First-principles data

formula; space group; case; functional; remark; result
KNa₂B₃O₆; No. 2; element: Na; a learned potential, harmonic, on a structure that the potential relaxed and DFT didn't; -; "lowest zone-center optical phonon frequency (MLIP, imaginary shown as negative) 72 cm-1; highest Γ-point phonon frequency without LO-TO splitting (machine-learning potential) 1575 cm-1; lowest phonon frequency at cell-doubling wavevectors from a machine-learning potential (negative if imaginary) 40 cm-1; frequency of the most unstable phonon mode with a machine-learned interatomic potential (negative, or 0 if all modes are stable) 0 cm-1; maximum phonon frequency (machine-learning potential) 1581 cm-1; MLIP-predicted mean phonon wavenumber 527 cm-1"
Na₂V₃O₆F₅; No. 9; wavelength: 1064; crystal optics for second-harmonic generation (r2SCAN's bands, shifted to HSE06's gap); -; "Poynting-vector walk-off ρ (optimal PM direction, λ = 1064 nm) 10.8 deg; birefringence (λ = 1064 nm) 0.338; shortest phase-matched second-harmonic wavelength 350 nm"
(H₃O)LiSeO₄; No. 9; -; r2SCAN; without LO-TO splitting; highest phonon wavenumber at q = 0 (without LO–TO splitting) 2938 cm-1
NbOCl₂; No. 5; -; r2SCAN+D4; -; magnetic moment 0.00 μB per atom
WRe4N; P3m1; -; phonons alone in PBEsol, at 300 K; -; electron mean free path λ (300 K) 3.7 nm
YbGaAl; P-3m1; -; r2SCAN; -; bulk resistivity at room temperature 17.1 μΩ·cm
Ca₂Pb; No. 62; -; r2SCAN; -; "mass density 4.88 g/cm^3; energy above the lowest-energy combination of other phases -88 meV/atom; cohesive energy 3.05 eV atom⁻¹"
Li2TlFeF6; R-3; -; r2SCAN+U; -; E_form -2.69 eV atom⁻¹